Simulation summary

compound  symmetry  case  method  remark  result
orthorhombic ordered Mg₀.₅Zn₀.₅O  No. 26  Ba_Zn, an ordered alloy  DD-RSH-CAM  a further charge may be stable  lower end of the stable charge-state range 0.00 e
F diffusion along the coincidence interface of Ir(111) with Ta-terminated WC-type TaN(0001)  -  matched at 16:13 surface cells, rotated by 13.9°, TaN strained by 2.7% and 2.7%  DFT (PBEsol)  the same calculation in r2SCAN missed its lab check; an idealized interface  excess energy of F on a substitutional site over the most favorable F configuration there 1.77 eV; interstitial fluorine energy relative to the most stable fluorine state there 0.00 eV